Computed values

With HSE06, we obtain for the Cd–vacancy complex (Cd_Ga–V_P) in zinc blende gallium phosphide (F-43m) (lowest-energy structure taken separately for each charge) (remark: not checked against measurements) a transition level above the valence band top at a hydrostatic volume change of -1.5% (0/-1) of 1.542 eV, a transition level above the valence band top at a hydrostatic volume change of +1.5% (0/-1) of 1.592 eV, a transition level above the valence band top at -2% biaxial strain in the (001) plane in the most favourable orientation (0/-1) of 1.309 eV, a transition level above the valence band top at -1% strain under uniaxial stress along [110] in the most favourable orientation (0/-1) of 1.491 eV and a transition level above the valence band top at +1% strain under uniaxial stress along [110] in the most favourable orientation (0/-1) of 1.512 eV.
Calculations on an additional gold atom in the amorphous TiN matrix (geometry-optimized from the largest cavities, site average) with RPBE on r2SCAN geometries (remark: the same calculation in r2SCAN missed its lab check; a learned potential made the glass; other atoms move most in some hops; some hops don't start from their lowest state; an estimate, as the glass settled further at some sites; the glass settled further at some sites; single hops understate the barrier to diffusion) yield a solution energy at the easiest hop's saddle (against bulk Au) of 3.93 eV.
With HSE06-D3(BJ)//r2SCAN+rVV10, we obtain for the reaction O-H* + Ge(OMe)4 → O-Ge(OMe)3* + MeOH (first ligand exchange) on hydroxylated α-Al₂O₃ (0001) with a bridging OH density of 15.3 nm⁻² (1.37 nm² surface cell) a calculated gap of the thin slab with its surface states (before the step) of 5.66 eV, a highest occupied level of the slab (before the step, relative to vacuum) of -6.32 eV, a lowest unoccupied level of the slab (before the step, relative to vacuum) of -0.67 eV, a calculated gap of the thin slab with its surface states (after the step, with any gaseous product gone) of 5.52 eV, a highest occupied level of the slab (after the step, with any gaseous product gone, relative to vacuum) of -6.16 eV and a lowest unoccupied level of the slab (after the step, with any gaseous product gone, relative to vacuum) of -0.64 eV.
With r2SCAN, we obtain for the Al–O complex (Al_Si–O_C) in 4H-silicon carbide (polytype 4H, defect charge -1, positions: Si (4-fold C coordination, 1.88-1.89 Å) and C (4-fold Si coordination, 1.88-1.90 Å)) a Bader charge of C (one atom 3.7 Å from the defect's centre) of -2.79 e, a Bader charge of Si (one atom 3.7 Å from the defect's centre) of 2.74 e and a Bader charge of C (one atom 3.8 Å from the defect's centre) of -2.74 e.
With r2SCAN ΔSCF on r2SCAN+rVV10 geometries, we obtain for a C atom (bonded to 3 H and Si; one of 5 alike) of intact adsorbed SiMe3(NHSiMe3) on adsorbate-free Ta (110) facet (adsorbate coverage of 0.81 per nm²) (remark: not checked against measurements; the hole is probably overscreened in this small cell; a charge-transfer final state, so the main line may lie higher) a core-level C 1s binding-energy shift (relative to C bonded to 3 H and Si in gaseous SiMe3(NHSiMe3), after adding the adsorbate-free surface's work function) of 0.47 eV and a final-state (screening) part of the C 1s shift (relative to C bonded to 3 H and Si in gaseous SiMe3(NHSiMe3), after adding the adsorbate-free surface's work function) of -1.40 eV.
With RPBE, we obtain for a single C adatom on bare ZrN(100) (remark: not checked against measurements; the program warned about an electronic state) an adsorption energy from the free atom (negative if bound) of -5.781 eV.
With r2SCAN, we obtain for an O atom (neighbours Zn at 1.86 Å (which has 3 O), Zn at 1.93 Å (4 O), Zn at 1.94 Å (4 O); 3.38 Å from the defect) at an O vacancy with one H 3.9 Å away (charge -1; as H on metal; the missing O was bonded to 2 In and 1 Zn; the metals nearest to the vacant site are Ga at 1.1 Å, Zn at 1.8 Å, Zn at 2.0 Å, In at 3.3 Å and Zn at 3.4 Å) in amorphous indium gallium zinc oxide with an atomic ratio of In:Ga:Zn = 3:1:1 (remark: such values missed their lab check; a learned potential made the glass; it may ionize in a larger cell; metals trap two of the electrons, and in HSE06 such forms are almost never as stable as charge +1) a quadrupole coupling C_Q of ¹⁷O of 3.75 MHz and a field-gradient asymmetry η of 0.32.
With LAK with a full core hole on r2SCAN geometries, we obtain for an O atom (neighbours Zn at 1.94 Å (which has 4 O), Zn at 2.02 Å (4 O), Zn at 2.10 Å (4 O), In at 2.11 Å (5 O)) in indium zinc oxide (amorphous, 1 In per 5 Zn) (quenched structure 3, no defects, broadening of 1 eV, energy axis shifted so the ZnO peak matches experiment) (remark: not checked against measurements; a learned potential made the glass) a peak cross-section of the O K-edge absorption (1st of 4 peaks) of 0.69 Mb, a peak cross-section of the O K-edge absorption (2nd of 4 peaks) of 0.75 Mb, a peak cross-section of the O K-edge absorption (3rd of 4 peaks) of 0.89 Mb and a peak cross-section of the O K-edge absorption (4th of 4 peaks) of 0.91 Mb.